## Ba3Lu2O5Te (P4/mmm)
r2SCAN meta-GGA results
number of 5p electrons per barium atom in filled states: 5.9
occupied Ba 5p band centre relative to the VBM: -12.29 eV
number of 5d electrons per lutetium atom in filled states: 1.4
occupied Lu 5d band centre relative to the VBM: -3.18 eV
number of 4f electrons per lutetium atom in filled states: 14
occupied Lu 4f band centre relative to the VBM: -2.67 eV

## CaAu2O4 (I41/a)
r2SCAN meta-GGA results
number of 5d electrons per gold atom in filled states: 8.8
occupied Au 5d band centre relative to the VBM: -3.83 eV
number of 2p electrons per oxygen atom in filled states: 5.0
occupied O 2p band centre relative to the VBM: -2.81 eV

## S3 Tl4 (#14)
r²SCAN+rVV10 results
number of 6s electrons per thallium atom in filled states: 1.6
occupied Tl 6s band centre relative to the VBM: -4.77 eV
number of 6p electrons per thallium atom in filled states: 1.1
number of 3p electrons per sulfur atom in filled states: 4.6
occupied S 3p band centre relative to the VBM: -2.19 eV

## As2 Ni5 O12 (#5)
r²SCAN+U results
number of 3d electrons per nickel atom in filled states: 8.1
occupied Ni 3d band centre relative to the VBM: -3.61 eV
number of 4s electrons per arsenic atom in filled states: 0.5
occupied As 4s band centre relative to the VBM: -10.07 eV
number of 4p electrons per arsenic atom in filled states: 1.2
occupied As 4p band centre relative to the VBM: -6.12 eV